DFT results

With r2SCAN+rVV10, we obtain for rutile TiO2 with 2 Ti replaced by La and 1 oxygen vacancy in a supercell of 8 formula units (space group P1, lowest-energy configuration sampled, fully relaxed at zero pressure, a ≤ b in the parent rutile frame) (remark: this method missed its lab check; the rutile cell is probably only metastable; the rutile cell is partly reconstructed; undoped rutile TiO2 comes out much too soft) a frequency of the soft mode polarized along a of 182 cm⁻¹, a frequency of the soft mode polarized along b of 315 cm⁻¹, a frequency of the c-polarised soft phonon of 208 cm⁻¹, a soft-mode share of the a-axis lattice permittivity of 0.14, a ratio of the soft-mode dielectric strength to the ionic permittivity along b of 0.11 and a soft-mode fraction of the ionic dielectric constant along c of 0.11.

Calculations on a periodic (101) heterostructure of rutile-structured TiO2 and GeO2 (alternating 2 and 1 cation planes, zero stress, space group P21/c, ideal rutile axes) with LDA (remark: the same calculation in r2SCAN+rVV10 missed its lab check; undoped rutile TiO2 comes out much too soft) yield a frequency of the soft mode polarized along a of 255 cm⁻¹, a frequency of the soft mode polarized along b of 148 cm⁻¹, a frequency of the c-polarised soft phonon of 207 cm⁻¹, a soft-mode share of the a-axis lattice permittivity of 0.53, a ratio of the soft-mode dielectric strength to the ionic permittivity along b of 0.11 and a soft-mode fraction of the ionic dielectric constant along c of 0.19.

Calculations on TiO2 (anatase, 8 f.u.) with Ti partially replaced by 4 In and 4 Sb (most stable ordering identified (I-4m2), optimized at zero stress, undistorted anatase axes labeled so that a ≤ b) with LDA (remark: the same calculation in r2SCAN+rVV10 missed its lab check) yield a frequency of the soft mode polarized along a of 237 cm⁻¹, a frequency of the soft mode polarized along b of 237 cm⁻¹, a frequency of the c-polarised soft phonon of 236 cm⁻¹, a soft-mode share of the a-axis lattice permittivity of 0.61, a ratio of the soft-mode dielectric strength to the ionic permittivity along b of 0.61 and a soft-mode fraction of the ionic dielectric constant along c of 0.40.

With r2SCAN+rVV10, we obtain for rutile-structured TiO2 with 1 aluminum substituted for titanium and 1 interstitially incorporated hydrogen per 8 formula units (coherent (110) epitaxy on MoO2, most stable of the configurations tested, P1, ideal rutile setting with a ≤ b) (remark: this method missed its lab check; r2SCAN+rVV10 missed a lab check of how strain shifts anatase's soft mode; undoped rutile TiO2 comes out much too soft) a frequency of the soft mode polarized along a of 173 cm⁻¹, a frequency of the soft mode polarized along b of 102 cm⁻¹, a frequency of the c-polarised soft phonon of 133 cm⁻¹, a soft-mode share of the a-axis lattice permittivity of 0.19, a ratio of the soft-mode dielectric strength to the ionic permittivity along b of 0.13 and a soft-mode fraction of the ionic dielectric constant along c of 0.14.

Calculations on perovskite SrTiO3:Nb,N (1 Nb_Ti + 1 N_O per 4 f.u.) (most stable configuration found, fully relaxed, P4 symmetry, pseudocubic a ≤ b ≤ c) with LDA (remark: the same calculation in r2SCAN+rVV10 missed its lab check; functionals disagree on whether it's polar; the cell is polar, so this may be a frozen ferroelectric's response; omits the quantum motion that keeps real SrTiO3 non-polar) yield a frequency of the soft mode polarized along a of 61 cm⁻¹, a frequency of the soft mode polarized along b of 61 cm⁻¹, a frequency of the c-polarised soft phonon of 161 cm⁻¹, a soft-mode share of the a-axis lattice permittivity of 0.51, a ratio of the soft-mode dielectric strength to the ionic permittivity along b of 0.51 and a soft-mode fraction of the ionic dielectric constant along c of 0.31.

With r2SCAN+rVV10, we obtain for perovskite-type SrTiO3 with 1 W on the Ti sublattice and 1 vacancy on the Sr sublattice per 4 formula units (most stable configuration found, fully relaxed, P1 symmetry, pseudocubic a ≤ b ≤ c) (remark: this method missed its lab check; the cell is polar, so this may be a frozen ferroelectric's response; omits the quantum motion that keeps real SrTiO3 non-polar) a frequency of the soft mode polarized along a of 102 cm⁻¹, a frequency of the soft mode polarized along b of 102 cm⁻¹, a frequency of the c-polarised soft phonon of 126 cm⁻¹, a soft-mode share of the a-axis lattice permittivity of 0.45, a ratio of the soft-mode dielectric strength to the ionic permittivity along b of 0.12 and a soft-mode fraction of the ionic dielectric constant along c of 0.35.

Calculations on rutile TiO2 with 1 Al for Ti and 1 Ta for Ti in 8 formula units (lowest arrangement found, (001) film at 0% biaxial strain, space group Cm, the ideal rutile cell's axes a ≤ b) with LDA (remark: the same calculation in r2SCAN+rVV10 missed its lab check; the cell is polar, so this may be a frozen ferroelectric's response; r2SCAN+rVV10 missed a lab check of how strain shifts anatase's soft mode; undoped rutile TiO2 comes out much too soft) yield a frequency of the soft mode polarized along a of 115 cm⁻¹, a frequency of the soft mode polarized along b of 115 cm⁻¹, a frequency of the c-polarised soft phonon of 115 cm⁻¹, a soft-mode share of the a-axis lattice permittivity of 0.31, a ratio of the soft-mode dielectric strength to the ionic permittivity along b of 0.31 and a soft-mode fraction of the ionic dielectric constant along c of 0.10.

Calculations on rutile TiO2 with 2 Ti replaced by Sc and 1 oxygen vacancy in a supercell of 8 formula units (lowest-energy ordering sampled, (001) thin film, biaxial misfit strain of -2%, Imm2 structure, undistorted rutile axes labeled so that a ≤ b) with PBEsol (remark: the same calculation in r2SCAN+rVV10 missed its lab check; r2SCAN+rVV10 missed a lab check of how strain shifts anatase's soft mode; undoped rutile TiO2 comes out much too soft) yield a frequency of the soft mode polarized along a of 216 cm⁻¹, a frequency of the soft mode polarized along b of 216 cm⁻¹, a frequency of the c-polarised soft phonon of 257 cm⁻¹, a soft-mode share of the a-axis lattice permittivity of 0.23, a ratio of the soft-mode dielectric strength to the ionic permittivity along b of 0.23 and a soft-mode fraction of the ionic dielectric constant along c of 0.36.

With r2SCAN+rVV10, we obtain for a periodic (001) heterostructure of alternating SrTiO3 and CaZrO3 perovskite layers (1 and 1 cation planes in turn, stress-free, space group Pc, pseudocubic axes a ≤ b) (remark: this method missed its lab check; the cell is polar, so this may be a frozen ferroelectric's response; omits the quantum motion that keeps real SrTiO3 non-polar) a frequency of the soft mode polarized along a of 64 cm⁻¹, a frequency of the soft mode polarized along b of 64 cm⁻¹, a frequency of the c-polarised soft phonon of 64 cm⁻¹, a soft-mode share of the a-axis lattice permittivity of 0.15, a ratio of the soft-mode dielectric strength to the ionic permittivity along b of 0.15 and a soft-mode fraction of the ionic dielectric constant along c of 0.41.

Calculations on rock-salt MgO with 1 Be for Mg in 16 formula units ((111) film at -2% biaxial strain, space group Cm, pseudocubic axes a ≤ b ≤ c) with r2SCAN+rVV10 (remark: this method missed its lab check; r2SCAN+rVV10 missed a lab check of how strain shifts anatase's soft mode) yield a frequency of the soft mode polarized along a of 428 cm⁻¹, a frequency of the soft mode polarized along b of 428 cm⁻¹, a frequency of the c-polarised soft phonon of 389 cm⁻¹, a soft-mode share of the a-axis lattice permittivity of 0.18, a ratio of the soft-mode dielectric strength to the ionic permittivity along b of 0.18 and a soft-mode fraction of the ionic dielectric constant along c of 0.14.

With LDA, we obtain for rutile TiO2 with 1 Ta for Ti and 1 N for O in 16 formula units (lowest arrangement found, stress-free, space group Cm, the ideal rutile cell's axes a ≤ b) (remark: the same calculation in r2SCAN+rVV10 missed its lab check; functionals disagree on how polar it is; the cell is polar, so this may be a frozen ferroelectric's response; undoped rutile TiO2 comes out much too soft) a frequency of the soft mode polarized along a of 57 cm⁻¹, a frequency of the soft mode polarized along b of 57 cm⁻¹, a frequency of the c-polarised soft phonon of 74 cm⁻¹, a soft-mode share of the a-axis lattice permittivity of 0.28, a ratio of the soft-mode dielectric strength to the ionic permittivity along b of 0.28 and a soft-mode fraction of the ionic dielectric constant along c of 0.41.

Calculations on anatase TiO2:Ga (2 Ga replacing Ti, 1 O vacancy, 8-formula-unit cell) (most stable ordering identified (C2/m), optimized at zero stress, undistorted anatase axes labeled so that a ≤ b) with r2SCAN+rVV10 (remark: this method missed its lab check; the anatase cell is probably only metastable) yield a frequency of the soft mode polarized along a of 301 cm⁻¹, a frequency of the soft mode polarized along b of 212 cm⁻¹, a frequency of the c-polarised soft phonon of 316 cm⁻¹, a soft-mode share of the a-axis lattice permittivity of 0.12, a ratio of the soft-mode dielectric strength to the ionic permittivity along b of 0.10 and a soft-mode fraction of the ionic dielectric constant along c of 0.17.

With PBEsol, we obtain for rutile TiO2 with 2 Ti replaced by Al and 1 oxygen vacancy in a supercell of 8 formula units (energetically preferred among sampled configurations, (110) thin film coherent with IrO2, Cm structure, axes a ≤ b of the rutile parent cell) (remark: the same calculation in r2SCAN+rVV10 missed its lab check; the cell is polar, so this may be a frozen ferroelectric's response; r2SCAN+rVV10 missed a lab check of how strain shifts anatase's soft mode; undoped rutile TiO2 comes out much too soft) a frequency of the soft mode polarized along a of 178 cm⁻¹, a frequency of the soft mode polarized along b of 178 cm⁻¹, a frequency of the c-polarised soft phonon of 183 cm⁻¹, a soft-mode share of the a-axis lattice permittivity of 0.12, a ratio of the soft-mode dielectric strength to the ionic permittivity along b of 0.12 and a soft-mode fraction of the ionic dielectric constant along c of 0.30.

Calculations on Ca-substituted perovskite SrTiO3 (4 Ca on Sr sites per 8 formula units) (one quasi-random cell, (001) film at -2% biaxial strain, space group P42mc, pseudocubic axes a ≤ b) with LDA (remark: the same calculation in r2SCAN+rVV10 missed its lab check; the perovskite cell's tilts and polarity may come from its cation order; for one orientation of the dopants; the cell is polar, so this may be a frozen ferroelectric's response; r2SCAN+rVV10 missed a lab check of how strain shifts anatase's soft mode; omits the quantum motion that keeps real SrTiO3 non-polar) yield a frequency of the soft mode polarized along a of 80 cm⁻¹, a frequency of the soft mode polarized along b of 80 cm⁻¹, a frequency of the c-polarised soft phonon of 57 cm⁻¹, a soft-mode share of the a-axis lattice permittivity of 0.27, a ratio of the soft-mode dielectric strength to the ionic permittivity along b of 0.27 and a soft-mode fraction of the ionic dielectric constant along c of 0.46.

Calculations on perovskite LaAlO3 ((001) film at +2% biaxial strain, space group Imma, pseudocubic axes a ≤ b) with LDA (remark: the same calculation in r2SCAN+rVV10 missed its lab check; r2SCAN+rVV10 missed a lab check of how strain shifts anatase's soft mode) yield a frequency of the soft mode polarized along a of 154 cm⁻¹, a frequency of the soft mode polarized along b of 154 cm⁻¹, a frequency of the c-polarised soft phonon of 177 cm⁻¹, a soft-mode share of the a-axis lattice permittivity of 0.48, a ratio of the soft-mode dielectric strength to the ionic permittivity along b of 0.48 and a soft-mode fraction of the ionic dielectric constant along c of 0.79.

Calculations on rutile-structured TiO2 with 1 magnesium substituted for titanium and 2 interstitially incorporated hydrogen per 8 formula units (lowest-energy arrangement identified, zero stress, space group Cm (No. 8), axes of the ideal rutile cell with a ≤ b) with LDA (remark: the same calculation in r2SCAN+rVV10 missed its lab check; undoped rutile TiO2 comes out much too soft) yield a frequency of the soft mode polarized along a of 138 cm⁻¹, a frequency of the soft mode polarized along b of 185 cm⁻¹, a frequency of the c-polarised soft phonon of 117 cm⁻¹, a soft-mode share of the a-axis lattice permittivity of 0.11, a ratio of the soft-mode dielectric strength to the ionic permittivity along b of 0.11 and a soft-mode fraction of the ionic dielectric constant along c of 0.20.